Simulation summary

C(110) [Fd-3m] with a GeO2(01-11) [P3121] overlayer, fit 2 was studied in r2SCAN+rVV10 with HSE06 band edges, where its hole barrier from the film into the substrate equals -1.97 eV and its electron barrier from the substrate into the film equals -1.84 eV.

Within r2SCAN+rVV10 with HSE06 band edges, P-3m1 HfSe2(0001) on Cmcm BaZnOS(110), fit 3 is found to have a hole barrier from the film into the substrate of -0.450 eV and an electron barrier from the substrate into the film of -2.83 eV.

Within r2SCAN+rVV10 with HSE06 band edges, MgTiO3(0001) [R-3] with a WS2(0001) [P63/mmc] overlayer is found to have a hole barrier from the film into the substrate of 0.963 eV and an electron barrier from the substrate into the film of -2.80 eV.

F-43m CdS(110) on I-42d CuInSe2(101), fit 2 was studied in r2SCAN+rVV10 with HSE06 band edges, where its hole barrier from the film into the substrate equals -0.988 eV and its electron barrier from the substrate into the film equals 0.381 eV. Measurements on the interface of CdS with CuInSe2 find a valence band offset of 0.8 eV (CuInSe2's edge is the higher, film, Cu-poor polycrystalline CuInSe2, chemical-bath CdS, S/Se intermixed interface, photoelectron spectroscopy) and a conduction band offset of 0.31 eV (in size, (001) face, CdS on decapped CuInSe2(001), photoemission).

Within r2SCAN+rVV10 with HSE06 band edges, SiB3(110) [Imma] with an Ar(111) [Fm-3m] overlayer is found to have a hole barrier from the film into the substrate of -5.73 eV and an electron barrier from the substrate into the film of 2.50 eV.

LuNiSb(100) [F-43m] with a MgO(100) [Fm-3m] overlayer, fit 4 was studied in r2SCAN+rVV10 with HSE06 band edges, where its hole barrier from the film into the substrate equals -3.51 eV and its electron barrier from the substrate into the film equals 2.84 eV.

Within r2SCAN+rVV10 with HSE06 band edges, InSb(111)A [F-43m] with a PbI2(0001) [P63mc] overlayer is found to have a hole barrier from the film into the substrate of -2.48 eV and an electron barrier from the substrate into the film of -0.494 eV.

Within r2SCAN+rVV10 with HSE06 band edges, Sb2TeSe2(0001) [R3m] with a Ba2ZnBi2(011) [Ibam] overlayer, fit 2 is found to have a hole barrier from the film into the substrate of 1.37 eV and an electron barrier from the substrate into the film of 0.896 eV.